Simulation summary

Q: What does linear response in PBEsol give for rock-salt InAs in Fm-3m, cubic?
A: The EPC constant λ is 0.93.

Task: estimate the linear response in PBEsol result for rhombohedral PtTe in R-3m, rhombohedral.
Answer: EPC constant λ 0.46

Q: What does linear response in PBEsol give for orthorhombic TiZnAl in Cmmm, orthorhombic?
A: The EPC constant λ is 0.22.

Task: estimate the linear response in PBEsol result for rhombohedral Rh3InPbS2 in R-3m, rhombohedral.
Answer: EPC constant λ 0.25

Q: What does linear response in PBEsol give for cubic LiScIrGe in F-43m, cubic?
A: The EPC constant λ is 0.60.

Q: What does linear response in r2SCAN give for Pt3Ga in P4/mbm?
A: The EPC constant λ is 0.38.

Q: What does linear response in PBEsol give for trigonal SrAuGeH in P3m1, trigonal?
A: The EPC constant λ is 0.38.

Q: What does linear response in PBEsol give for cubic Y2PtZn in Fm-3m, cubic?
A: The EPC constant λ is 0.40.

Task: estimate the linear response in PBEsol result for CsCl-type LiTl.
Answer: EPC constant λ 0.72

Q: What does linear response in r2SCAN give for hexagonal LaCd2 in P6/mmm, hexagonal?
A: The EPC constant λ is 0.91.

Q: What does linear response in PBEsol give for LaCuSnH in P-3m1?
A: The EPC constant λ is 0.35.

Task: estimate the linear response in PBEsol result for rhombohedral ScMo2B6 in R-3m, rhombohedral.
Answer: EPC constant λ 0.74